First-principles data

crystal; system; functional; remark; result
the reaction Ru(C6H6)(chd)* → Ru(chd)* + C6H6* on Ru(10-15); chd: 1,3-cyclohexadiene; r²SCAN+rVV10//rev-vdW-DF2; this method puts whole depositions too far uphill; ΔE_rxn (species adsorbed separately) -2.04 eV
Mo (110), bare; "reaction [O]* + Ru(tmm)(CO)3 → [O]Ru(tmm)(CO)2* + CO (Ru(tmm)(CO)3 = tricarbonyl(trimethylenemethane)ruthenium) at a full inhibitor layer of acetic acid (bound by AcOH → C2H3O* + O* + ½ H2; 3.9 per nm²), 1.54 nm² surface unit cell"; rev-vdW-DF2//r²SCAN+rVV10; "not checked against measurements; the separated products may be too high"; reaction energy to the fully separated products, referenced to the separated reactants 1.07 eV